Simulation summary

Au(110) [Fm$\bar{3}$m] deposited on CaMg$_{2}$N$_{2}$(10$\bar{1}$1) [P$\bar{3}$m1], fit 3
functional: r2SCAN+rVV10 with HSE06 band edges
remark: this method failed a lab check: a barrier's change between two metals on one substrate
electron barrier: 2.15 eV
hole barrier: 1.16 eV

Fm-3m Ag(110) on Pnma CaSnO3(001), fit 2
functional: r2SCAN+rVV10 with HSE06 band edges
remark: this method failed a lab check: a barrier's change between two metals on one substrate
electron barrier: 1.17 eV
hole barrier: 3.04 eV

monolayer HfSe2 on IrTe2
functional: r2SCAN+rVV10 with HSE06 band edges
remark: this method failed a lab check: a barrier's change between two contacts, against spectra
electron barrier: 0.318 eV
hole barrier: 0.818 eV

Sc$_{3}$Si$_{5}$/ZnS(001) Schottky junction
functional: r2SCAN with HSE06 band edges
remark: this method failed a lab check: a barrier's change between two contacts on one III–V crystal; this method failed a lab check: a barrier's change between two nitrides or other such compounds on Si or Ge
electron barrier: 1.29 eV
hole barrier: 2.07 eV

NiAl(110) on a CaF$_{2}$(111) substrate
functional: r2SCAN+rVV10 with HSE06 band edges
electron barrier: 3.26 eV

NiAl/In$_{2}$AsP(110) Schottky junction
functional: r2SCAN with HSE06 band edges
remark: this method failed a lab check: a barrier's change between two contacts on one III–V crystal; this method failed a lab check: a barrier's change between two nitrides or other such compounds on Si or Ge
electron barrier: -0.140 eV
hole barrier: 0.890 eV

FeCo(110) [Pm$\bar{3}$m] deposited on C(110) [Fd$\bar{3}$m]
functional: r2SCAN+rVV10 with HSE06 band edges
remark: this method failed a lab check: a barrier's change between two metals on one substrate
electron barrier: 4.03 eV
hole barrier: 1.27 eV

a-In$_{2}$O$_{3}$/GaN stack
functional: r2SCAN with hybrid band edges
remark: a learned potential made the glass; this method failed a lab check: barrier for electrons
electron barrier: -1.89 eV
measured: In2O3 on GaN: Schottky barrier for electrons 0.67 eV (298 K, Sn-doped In2O3 (ITO) contact, deposited at 1 sccm oxygen, ideality factor 1.75, I-V)

Ta$_{2}$C(0001) [P$\bar{3}$m1] deposited on Zr$_{2}$N$_{2}$S(0001) [P6$_{3}$/mmc]
functional: r2SCAN+rVV10 with HSE06 band edges
remark: this method failed a lab check: a barrier's change between two metals on one substrate
electron barrier: -0.259 eV
hole barrier: 1.69 eV

monolayer WS$_{2}$ in contact with Os(10$\bar{1}$0)
functional: r2SCAN+rVV10 with HSE06 band edges
remark: this method failed a lab check: a barrier's change between two contacts, against spectra
electron barrier: 0.892 eV
hole barrier: 1.17 eV

HfIr$_{3}$(111) [Pm$\bar{3}$m] deposited on BeSiN$_{2}$(100) [Pna2$_{1}$]
functional: r2SCAN+rVV10 with HSE06 band edges
remark: this method failed a lab check: a barrier's change between two metals on one substrate
electron barrier: 3.77 eV
hole barrier: 2.73 eV

V$_{3}$Si/GaP(100) Schottky junction
functional: r2SCAN with HSE06 band edges
remark: this method failed a lab check: a barrier's change between two contacts on one III–V crystal; this method failed a lab check: a barrier's change between two nitrides or other such compounds on Si or Ge
electron barrier: 1.22 eV
hole barrier: 1.02 eV

Au(100) [Fm$\bar{3}$m] deposited on Li$_{3}$NbO$_{4}$(100) [I$\bar{4}$3m]
functional: r2SCAN+rVV10 with HSE06 band edges
remark: this method failed a lab check: a barrier's change between two metals on one substrate
electron barrier: 2.08 eV
hole barrier: 3.41 eV

TiSi$_{2}$(010) [Cmcm] deposited on CsHgF$_{3}$(100) [Pm$\bar{3}$m]
functional: r2SCAN+rVV10 with HSE06 band edges
remark: this method failed a lab check: a barrier's change between two metals on one substrate
electron barrier: -0.0918 eV
hole barrier: 2.42 eV

NiSi(001) [Pnma] deposited on BaCl$_{2}$(100) [Pnma]
functional: r2SCAN+rVV10 with HSE06 band edges
remark: this method failed a lab check: a barrier's change between two metals on one substrate
electron barrier: 2.05 eV
hole barrier: 4.20 eV

AuZn(100) [Pm$\bar{3}$m] deposited on SrO(100) [Fm$\bar{3}$m]
functional: r2SCAN+rVV10 with HSE06 band edges
remark: this method failed a lab check: a barrier's change between two metals on one substrate
electron barrier: 0.917 eV
hole barrier: 3.86 eV